aqueous cleavage of the Si-O bond of Si(OH)3-OH by acetic acid, 3 further explicit waters, etchant at 1 mol/L, associative path
functional: r²SCAN-D4/SMD//B3LYP-D4
remark: this method missed its lab check; the change with temperature is unreliable
common logarithm of the transition-state theory (TST) rate per bond per second in 1 molar etchant at 80 °C: 2.3

aqueous cleavage of the Si-O bond of Si(CH3)(OH)2-OSiH3 (a cluster model of a low-k organosilicate) by HF with acetic acid, 3 further explicit waters, etchant at 1 mol/L, its parts already together, associative path
functional: PBE0-D3(BJ)/SMD//B3LYP-D4
remark: this method missed its lab check; the change with temperature is unreliable
log10(k_Eyring/s⁻¹) per bond at 80 °C with 1 mol/L pre-associated etchant: 2.4

the aqueous cleavage of the Si-H bond of Si(AsH2)(SiH3)(OH)-H (a cluster model of silicon with arsenic) by F⁻, 3 further explicit waters, etchant at 1 mol/L, associative path
functional: ωB97M-V/C-PCM//B3LYP-D4
remark: this method missed its lab check; the change with temperature is unreliable
common logarithm of the transition-state theory (TST) rate per bond per second in 1 molar etchant at 80 °C: -0.7

Si-Ge bond breaking by HF(aq) in SiGe modeled as a SiH2(OH)-Ge(GeH3)3 cluster, 3 further explicit waters, etchant at 1 mol/L, associative path
functional: PBE0-D3(BJ)/SMD//B3LYP-D4
remark: this method missed its lab check; the change with temperature is unreliable; ωB97M-V's barriers for Ge and SiGe are far above those from measured etch rates
common logarithm of the transition-state theory (TST) rate per bond per second in 1 molar etchant at 80 °C: 3.0

attack of H3PO4(aq) that breaks the Si–N bond of SiF3-NHSiH3 (a cluster representing silicon nitride), 3 further explicit waters, etchant at 1 mol/L, associative path
functional: LC-ωPBE-D3(BJ)/SMD//B3LYP-D4
remark: this method missed its lab check; the change with temperature is unreliable; ωB97M-V's Si-N barriers are far below those from measured etch rates
common logarithm of the transition-state theory (TST) rate per bond per second in 1 molar etchant at 80 °C: 6.1
common logarithm of the transition-state theory (TST) rate per bond per second in 1 molar etchant at 160 °C: 5.7

the aqueous cleavage of the Si-O bond of Si(OH)2(O⁻)-OSiH3 (a cluster model of SiO2 in an alkali) by water, 3 further explicit waters, in pure water, associative path
functional: PBE0-D3(BJ)/SMD//B3LYP-D4
remark: this method missed its lab check; the change with temperature is unreliable
lg(k/s⁻¹) per bond from Eyring theory in pure H2O at 80 °C: 3.8
lg(k/s⁻¹) per bond from Eyring theory in pure H2O at 160 °C: 5.3

hydrolysis of the Si–O bond in the SiO2 cluster model Si(OH)3-OSiH3 by H2O in aqueous solution, 1 further explicit water, in pure water, associative path
functional: LC-ωPBE-D3(BJ)/SMD//B3LYP-D4
remark: this method missed its lab check; the change with temperature is unreliable
lg(k/s⁻¹) per bond from Eyring theory in pure H2O at 80 °C: -5.2
lg(k/s⁻¹) per bond from Eyring theory in pure H2O at 160 °C: -3.5

the aqueous cleavage of the Ge-Ge bond of Ge(GeH3)(OH)2-GeH3 (a cluster model of germanium) by two HF, 3 further explicit waters, etchant at 1 mol/L, its parts already together, associative path
functional: PBE0-D3(BJ)/SMD//B3LYP-D4
remark: this method missed its lab check; the change with temperature is unreliable; a lower path may exist; ωB97M-V's barriers for Ge and SiGe are far above those from measured etch rates
log10(k_Eyring/s⁻¹) per bond at 80 °C with 1 mol/L pre-associated etchant: -10.2